Simulation summary

Crystal, System, Theory, Remark, Transition level above valence band of 4H-SiC (+1/0) [eV], Transition level above valence band of 4H-SiC (0/-1) [eV]
"unsaturated bond on a Si atom bonded to three C atoms, close to the interface of SiO2 on 4H-SiC(1-100)", "0.3 Å deep in the 4H-SiC, measured from interface 1", DFT-r2SCAN, one site in one model; the same calculation in HSE06 failed its lab check, 1.09, 2.54